[optB88-vdW] intermetallic Ag7Cu2 (C2/m), neutral Ag(i) defect, 36-atom supercell: density of states within about 0.4 eV of the Fermi level = 0.245 states/eV per atom
[DFT (PBEsol)] intermetallic RuPtNi2Al2 (P4mm), neutral Al(Ni) defect (13-fold site), 24-atom supercell: density of states within about 0.4 eV of the Fermi level = 0.762 states/eV per atom
[PBEsol+DMFT] B2 CoFe, Ru(Co) defect, sublattice concentration 1/16: largest lasting moment of a d shell in the paramagnet = 2.315 μB, largest instantaneous moment of a d shell = 2.619 μB
[r2SCAN meta-GGA] ordered Y3GeSe1.5S0.5 (P-1), neutral v(Y) defect (next to 2 Ge, 1 S and 3 Se), 36-atom supercell: density of states within about 0.4 eV of the Fermi level = 0.239 states/eV per atom
[r2SCAN+D3(BJ)] Sc2I3 (scandium iodide) (C2/m): formation energy = -1.42 eV per atom
[HSE06 hybrid DFT] intermetallic TiNb6Ga (Amm2): density of states within about 0.4 eV of the Fermi level = 0.821 states/eV per atom
[HSE06 hybrid DFT] RaCa2As2 (radium calcium arsenide) (P-3m1): computed smallest direct gap = 2.207 eV
[r2SCAN-L] Hf3Cu4Ge2 (hafnium copper germanide) (P-62m): volume = 15.5 Å³ per atom
[CAM-B3LYP] Dion–Jacobson phase CsSr2Nb3O10: computed widest gap near the Fermi level = 6.008 eV, computed gap between filled and empty levels = 6.008 eV
[SevenNet-l3i5 (machine-learned potential)] intermetallic Y4PdCu2Zn (R-3m): formation energy = -0.44 eV per atom
[HSE06 hybrid DFT] Cs2BaSn2Te4 (cesium barium tin telluride) (C2/m), neutral v(Sn) defect, 27-atom supercell: computed widest gap near the Fermi level = 1.238 eV, computed gap between filled and empty levels = 0.000 eV, net spin moment of the cell = 0.000 μB, largest spin moment on one atom = 0.004 μB
[HSE06 hybrid DFT] ScWO4 (scandium tungsten oxide) (Cmmm), (010) slab, 3.5 Å thick film (remark: doubtful: it includes the strain energy of another functional's geometry): surface energy = 0.94 J/m²
[DFT (PBEsol)] LaSe2 (lanthanum selenide) (Immm), (100) slab, 6.4 Å thick film: work function = 4.14 eV
[HSE06 hybrid DFT] Fe2P2O7 (P21/c), (010) surface, 9.8 Å film: surface energy = 0.53 J/m²
[vdW-DF] ordered ZrTa0.5Nb0.5N2 (P3m1): density of states within about 0.4 eV of the Fermi level = 0.309 states/eV per atom
[DFT (PBEsol)] intermetallic Y2Pt2In3 (C2/m), (001) slab, 6.8 Å thick film: density of states within about 0.2 eV of the Fermi level = 0.640 states/eV per atom
[HSE06 hybrid DFT] Y2ZrN3 (yttrium zirconium nitride) (I4/mmm), La(Y) defect, sublattice concentration 1/10: density of states within about 0.4 eV of the Fermi level = 0.162 states/eV per atom
[r2SCAN meta-GGA] Ge3Si2C (P3m1), Al substituting for Si (site 1 of 2), 1 in 18: lattice constant a = 3.713 Å, lattice constant c = 9.223 Å, mean distance from the doped site to its 4 nearest neighbours = 2.366 Å, change in volume per atom = 0.294 %
[DFT-LDA] 4H(a)-TaSe2, Sb(Se) defect (site 3 of 4), sublattice concentration 1/24: density of states within about 0.4 eV of the Fermi level = 0.695 states/eV per atom
[PET-OMAD-S+D3(BJ) (machine-learned potential)] ordered W0.8Mo0.2S2 (R3m), neutral v(W) defect (site 4 of 4), 45-atom supercell, elemental reference states (remark: doubtful): formation energy = 6.02 eV
[OFR2] Sc3InC (scandium indium carbide) (R-3m) (remark: doubtful: the average over energy may be far from the value at the Fermi level itself, and can even change the other way): density of states within about 0.4 eV of the Fermi level = 0.248 states/eV per atom
[TM] intermetallic Sc4FeRh3 (I4/mmm), neutral v(Sc) defect, 32-atom supercell: density of states within about 0.4 eV of the Fermi level = 0.621 states/eV per atom, spin polarisation near the Fermi level = -14.15 %, net spin moment of the cell = 2.515 μB, largest spin moment on one atom = 1.832 μB
[r2SCAN+D3(BJ)] intermetallic Pd4Ag5 (I4/mmm), (001) slab, 6.0 Å thick film (remark: doubtful: the k-mesh, or the interpolation on it, may be too coarse): work function = 4.65 eV
[rev-vdW-DF2] As2SSe2 (R-3m): computed widest gap near the Fermi level = 0.302 eV, computed gap between filled and empty levels = 0.302 eV; vs experiment: As2SSe2 (amorphous): optical gap 1.94 eV